First-principles data

Crystal	Symmetry	Case	Method	Remark	Result
Al	Fm-3m	jump of one solute Pt atom into a neighboring Al vacancy, 2.83 Å jump with fractional vector 0, 0.5, 0.5	r2SCAN + a wind-force scattering model	this method missed its lab check	electron-wind coefficient K, the wind's effective charge times the resistivity (negative if pushed along the electron flow) (current along the jump) -373 μΩ cm
manganese–nickel neutral-atom pair in isolation	-	lowest electronic state found, relative to the separate atoms	scalar-relativistic MP2	not checked against measurements	interaction energy (0.7 Å apart) 320.7 eV; interaction energy (0.8 Å apart) 185.8 eV; interaction energy (0.9 Å apart) 108.9 eV; interaction energy (1 Å apart) 62.86 eV; interaction energy (1.5 Å apart) 4.154 eV; interaction energy (2 Å apart) -0.529 eV
SiHCl3/W(110)	-	-	r2SCAN+rVV10//rev-vdW-DF2	the same calculation in rev-vdW-DF2 missed its lab check; some starts fell apart, so it may be short-lived	adsorption energy (negative if bound) -0.72 eV; formation energy (against HCl(g), SiH4(g) and H2(g)) -3.26 eV
rutile-phase TiO2 with 1 substitutional Hf on the Ti sublattice per 8-formula-unit supercell	-	(110) film at +2% biaxial strain, space group C2/m, the ideal rutile cell's axes a ≤ b	r2SCAN+rVV10	not checked against measurements; functionals disagree on whether it's polar; for one orientation of the dopants; its symmetry isn't settled; undoped rutile TiO2 comes out much too soft; includes local shifts around the defects	ionic polarization from formal charges 0.0 μC/cm²
gas-phase ion-pair process e⁻ + Ru(CO)3(PF3) → Ru(CO)3⁺ + PF3⁻ + e⁻	-	-	r2SCAN-D4//ωB97X-D3(BJ)	not checked against measurements	thermochemical threshold energy at 0 K 9.62 eV
the gas-phase reaction Rh(iPr-amd)(CO)2 + NH3 → Rh(NH2)(CO)2 + HiPr-amd	-	iPr-amd: N,N'-diisopropylacetamidinato	ωB97M-V//PBE0-D3(BJ)	not checked against measurements; the saddle lies below the separated products; the barrier from the reactants' complex may be much higher	activation enthalpy at 298 K (one step, from separated reactants) 11.4 kJ/mol; Gibbs energy of activation at 298 K and 1 bar (one step, from separated reactants) 62 kJ/mol; Gibbs energy of activation at 500 K and 1 bar (one step, from separated reactants) 95 kJ/mol; Gibbs energy of activation at 700 K and 1 bar (one step, from separated reactants) 128 kJ/mol
TiSi	Pnma	free-standing 1.09 nm thick (010) film, 6 atomic layers, 300 K, current along [100]	PBEsol on rescaled r2SCAN geometries	not checked against measurements	ballistic conductance per width (Fermi level shifted by -0.2 eV) 4.12 G₀/nm; ballistic conductance per width (Fermi level shifted by -0.1 eV) 3.38 G₀/nm; ballistic conductance per width (Fermi level shifted by +0.1 eV) 3.71 G₀/nm; ballistic conductance per width (Fermi level shifted by +0.2 eV) 4.39 G₀/nm
β-Si3N4	P63/m	Pb on Si's site, in its lowest form at each charge	DD-r2SCAN	not checked against measurements	lowest principal value of the elastic dipole (positive if it expands the crystal) (charge 0) 21.2 eV; middle principal value of the elastic dipole (positive if it expands the crystal) (charge 0) 25.4 eV; highest principal value of the elastic dipole (positive if it expands the crystal) (charge 0) 26.1 eV